Calculated properties

clean TiN(100) vs. a-SiO2 with 4.1 OH/nm², initial uptake of tricarbonyl(trimethylenemethane)ruthenium after the inhibitor butanal (100 Pa; a layer with a one-molecule gap in each cell wherever it stays), precursor partial pressure 10 Pa by transition-state theory on rev-vdW-DF2//r2SCAN+rVV10 (no better than guessing on published processes) (remark: this method missed its lab check on sticking probabilities; first steps on ideal surfaces, not a film's selectivity; one patch of a glass that a learned potential made; the reference surface relaxed to a lower form; the slab has a lower form; this approach missed its lab check on selectivity; uptake on TiN(100) is rough) → log₁₀(r(TiN(100))/r(SiO2)), T = 150 °C -23.1